Simulation summary

α-cristobalite SiO2(101) surface with 4.9 single silanol groups per nm², band of the Hf-N stretch of N bonded to two C and Hf (mixed with the torsion of CH3 bonded to C; the 3rd highest in wavenumber of 3 such; 2 modes per cell) at the reacting site after the step O-H* + Hf(NEtMe)4 → O-Hf(NEtMe)3* + HNEtMe, 1.6 nm² supercell by rev-vdW-DF2 (remark: the product may have lower forms) -> d_avg of the bonds involved in the stretching mode 2.071 Å
Si(001)-(2×1) slab with the remaining surface sites passivated by hydrogen, band of the B-Cl stretch of Cl bonded to B (mixed with the Si-B stretch of B bonded to two Cl and Si; one mode per cell) at the reacting site after the step BCl3(g) → BCl2* + Cl* (at the two atoms of one dimer (bare Si and bare Si)), 2.4 nm² supercell by rev-vdW-DF2 (remark: the product may have lower forms) -> d_avg of the bonds involved in the stretching mode 1.759 Å